Computed values

With B1WC, we obtain for SO2 (sulfurous anhydride) (Aea2) a calculated minimum vertical band gap of 5.005 eV and a median optical transition energy E_med of 11.17 eV.

Calculations on AgSn2InTe4 (P2/m) (+3% (100) biaxial strain) with GGA-PBEsol yield an electronic DOS in a window of about ±0.2 eV centered on the Fermi energy of 0.365 states/eV per atom, an energy difference ΔE with respect to the unstrained lattice of 8.962 meV per atom and an average in-plane normal stress (+ tensile, − compressive) of 1.735 GPa.

Calculations on PuSb (plutonium antimonide) (P63/mmc) with MACE-MPA-0 (machine-learned potential) yield a θ_D from the mean sound velocity of 156.5 K.

Calculations on NiAu5In4 (C2/m) with PET-OMat-S (machine-learned potential) yield a lowest ω_opt(Γ) (< 0 if imaginary) of 32.80 cm^-1.

Calculations on Mn2Fe3Ni2 (I4mm) with r²SCAN (remark: doubtful: the cells may be in different spin or electronic states, so their differences needn't come from the stated change) yield an electronic DOS in a window of about ±0.2 eV centered on the Fermi energy of 0.848 states/eV per atom, a spin polarization near the Fermi level of -13.57 % and a maximum local spin moment of 3.031 Bohr magnetons.

With PET-OMAD-S (machine-learned potential), we obtain for CdAg3 (C2/m) a total-energy difference E − E_Pm-3m of 12.49 meV per atom.

Calculations on vacancy-ordered double perovskite rubidium hexachlorostannate(IV) (using the Cs2SnCl6 cell parameters) with GGA-PBEsol yield a compression modulus of 8 GPa.

With GFN1-xTB (tight binding), we obtain for GeSi3 (Pmmn) a cell volume per atom of 22.6 Å³/atom.

Calculations on NiCu4Ag2In2 (C2/m) (using the AuCu4Ag2In2 cell parameters) with GGA-PBEsol yield an electronic DOS in a window of about ±0.2 eV centered on the Fermi energy of 0.397 states/eV per atom.

Calculations on PbTaO3 (Pm-3m) with r²SCAN yield a density of 10.84 g/cm^3, a mean nearest-neighbour (NN) spacing of 2.197 Å, a unit cell dimension a of 4.058 Å and an average Pb-site bond length (12 nearest neighbors) of 2.869 Å.

Calculations on ordered Ge0.5Si0.5O2 (P-421m) (+0.8% (100) biaxial strain) with MACE-MPA-0 (machine-learned potential) yield an energy difference ΔE with respect to the unstrained lattice of 1.695 meV per atom and an average in-plane normal stress (+ tensile, − compressive) of 3.814 GPa.

Calculations on In3Ga2AlP6 (Pm) (external pressure of 3 GPa) with GGA-PBEsol yield a m_e* of 0.21 m_e.